Simulation summary

## orthorhombic PtI2Cl2 in Cmmm
r2SCAN+rVV10 shifted to the HSE06 gap results
refractive index along the a axis at 589 nm: 2.60
n (E ∥ b, λ = 589 nm): 3.91
index of refraction along c at a wavelength of 589 nm: 4.61